formula  space group  system  method  remark  result
Bi3Al5O12  Ia-3d  bismuth vacancy (V_{Bi})  r2SCAN with HSE06 band edges  further charges may be stable  no. of unpaired e⁻ (charge -2) 1; no. of unpaired e⁻ (charge -3) 0.00
CuNbO3  C2/m  interstitial H  r2SCAN with HSE06 band edges  -  no. of unpaired e⁻ (charge +1) 0.00; no. of unpaired e⁻ (charge 0) 1
wurtzite-stannite Cu2MgSiS4  -  zinc dopant on a copper site (Zn_{Cu})  r2SCAN with HSE06 band edges  -  no. of unpaired e⁻ (charge +1) 0.00; no. of unpaired e⁻ (charge 0) 1; no. of unpaired e⁻ (charge -1) 0.00
AuSbO3  C2/m  nitrogen dopant on an oxygen site (N_{O}), site 8j at 0.13 0.19 0.33  r2SCAN with HSE06 band edges  The perfect crystal gains by a distortion that a defect or a carrier set off in another calculation, so it is probably unstable at 0 K, and these numbers are for the undistorted form  no. of unpaired e⁻ (charge 0) 1; no. of unpaired e⁻ (charge -1) 0.00
Nb2P4O15  P21  carbon dopant on an oxygen site (C_{O}), site 2a at 0.48 0.77 0.72  r2SCAN with HSE06 band edges  further charges may be stable  no. of unpaired e⁻ (charge +2) 0.00; no. of unpaired e⁻ (charge +1) 1; no. of unpaired e⁻ (charge 0) 0.00
4H-ZnS  P63mc  zinc vacancy (V_{Zn}), site 2b at 1/3 2/3 0.25  r2SCAN with HSE06 band edges  further charges may be stable  no. of unpaired e⁻ (charge +2) 0.00; no. of unpaired e⁻ (charge -1) 1; no. of unpaired e⁻ (charge -2) 0.00
GaVO4  Cmcm  gallium vacancy (Vac_{Ga})  r2SCAN with HSE06 band edges  further charges may be stable  no. of unpaired e⁻ (charge +2) 1; no. of unpaired e⁻ (charge +1) 0.00; no. of unpaired e⁻ (charge 0) 1; no. of unpaired e⁻ (charge -1) 0.00; no. of unpaired e⁻ (charge -2) 1; no. of unpaired e⁻ (charge -3) 0.00
DyMoO4Cl  C2/m  antisite chlorine on the oxygen sublattice (Cl_{O}), site 8j at 0.2 0.31 0.15  r2SCAN with HSE06 band edges  -  no. of unpaired e⁻ (charge +1) 0.00; no. of unpaired e⁻ (charge 0) 1
tetragonal SrHfO3  I4/mcm  N on O's site, site 4a at 0 0 0.25  r2SCAN with HSE06 band edges  The perfect crystal gains by a distortion that a defect or a carrier set off in another calculation, so it is probably unstable at 0 K, and these numbers are for the undistorted form  no. of unpaired e⁻ (charge +3) 2; no. of unpaired e⁻ (charge +2) 1; no. of unpaired e⁻ (charge +1) 0.00; no. of unpaired e⁻ (charge 0) 1; no. of unpaired e⁻ (charge -1) 0.00
Mg3TeO6  R-3  oxygen vacancy (V_{O}), site 18f at 0.03 0.2 0.4  r2SCAN with HSE06 band edges  further charges may be stable  no. of unpaired e⁻ (charge +2) 0.00; no. of unpaired e⁻ (charge +1) 1; no. of unpaired e⁻ (charge 0) 0.00
Ag2CdZn3Ga2S8  P1  nitrogen dopant on a sulfur site (N_{S}), site 1a at 0.85 0.82 0.74  r2SCAN with HSE06 band edges  -  no. of unpaired e⁻ (charge 0) 1; no. of unpaired e⁻ (charge -1) 0.00
orthorhombic LaS2  -  oxygen dopant on a sulfur site (O_{S}), site 8d at 0.13 0.57 0.24  r2SCAN with HSE06 band edges  -  no. of unpaired e⁻ (charge +1) 1; no. of unpaired e⁻ (charge 0) 0.00
Tb3Cu3Sb4  I-43d  V on Cu's site  r2SCAN with HSE06 band edges  further charges may be stable  no. of unpaired e⁻ (charge 0) 4; no. of unpaired e⁻ (charge -1) 5
BaLa2PdO5  P4/mbm  N on O's site, site 8k at 0.36 0.86 0.24  r2SCAN with HSE06 band edges  -  no. of unpaired e⁻ (charge +1) 2; no. of unpaired e⁻ (charge 0) 1; no. of unpaired e⁻ (charge -1) 0.00
ScVO2(SeO3)2  P21/c  N on O's site, site 4e at 0.5 0.57 0.97  r2SCAN with HSE06 band edges  -  no. of unpaired e⁻ (charge +2) 1; no. of unpaired e⁻ (charge +1) 0.00; no. of unpaired e⁻ (charge 0) 1; no. of unpaired e⁻ (charge -1) 0.00
Cu2MoO4  Fddd  niobium dopant on a molybdenum site (Nb_{Mo})  r2SCAN with HSE06 band edges  further charges may be stable  no. of unpaired e⁻ (charge 0) 1; no. of unpaired e⁻ (charge -1) 0.00